At the PBEsol ΔSCF on r2SCAN+rVV10 geometries level, a surface Si atom (bonded to 2 Si, and to O and Cl of the adsorbate; 0.6 Å above the adsorbate-free surface's top heavy atom) beside reacted SOCl2 (split into ClOS (on Si) and Cl (on Si)) on H-terminated Si(111) (one H per top-layer Si atom) (θ = 0.87 nm⁻²) (remark: its lab check passed, but had no case like this; other products may be lower) shows a Si 2p3/2 BE (vs. E_vac of the adsorbate-free surface, one-point calibration to experiment) of 105.85 eV and a ΔBE(Si 2p3/2) vs. the substrate peak of 1.72 eV. According to PBEsol ΔSCF on r2SCAN+rVV10 geometries, a surface Si atom (bonded to 3 N, and to N of the adsorbate; 0.2 Å below the adsorbate-free surface's top heavy atom; one of 2 alike) beside intact adsorbed HfCp(NMe2)3 on bare (0001) β-Si3N4 (θ = 0.67 nm⁻²) (remark: its lab check passed, but had no case like this; the surface is metastable, as it has a lower form; partly dissociated, with a bond stretched by over 18%; at best metastable, as a reacted form is lower) has a Si 2p3/2 BE (vs. E_vac of the adsorbate-free surface, one-point calibration to experiment) of 106.87 eV and a ΔBE(Si 2p3/2) vs. the substrate peak of 0.14 eV.